Formula	Case	Functional	Remark	Log10 of the uptake rate on W(110) over that on SiO2 (150 °C)	Log10 of the uptake rate on W(110) over that on SiO2 (250 °C)	Log10 of the uptake rate on W(110) over that on SiO2 (350 °C)
W(110) (clean) vs. a-SiO<sub>2</sub> (4.1 OH nm⁻²)	initial uptake of (cyclopentadienyl)trimethoxohafnium with no inhibitor, at 10 Pa precursor	transition-state theory on optB88-vdW//r2SCAN+rVV10 (no better than guessing on published processes)	r2SCAN+rVV10 missed its lab check on sticking probabilities; first steps on ideal surfaces, not a film's selectivity; one patch of a glass that a learned potential made; the slab has a lower form; this approach missed its lab check on selectivity; uptake on W(110) may be too high	0.0	0.0	0.1